DFT results

formula & system & functional & remark & core-level Hf 4f7/2 binding energy (from the vacuum level of the adsorbate-free surface, calibrated to one measured line) [eV] \\
\hline
hydroxylated monoclinic HfO2(-111), with 2.3 terminal OH and 2.3 bridging OH per nm² & surface Hf atom (bonded to 6 O, and to Br of the adsorbate; 1.8 Å below the adsorbate-free surface's top heavy atom) beside the adsorbed product of the step O-HfBr3* + H2O → O-HfBr2(OH)* + HBr (earlier: HfBr4 binds at O-H and loses Br as HBr), coverage 0.76 per nm² & r2SCAN ΔSCF on r2SCAN+rVV10 geometries & its lab check passed, but had no case like this; its calibration, in a metal, may not carry over; the product may have lower forms; less sure for a transition metal in a compound & 21.45 \\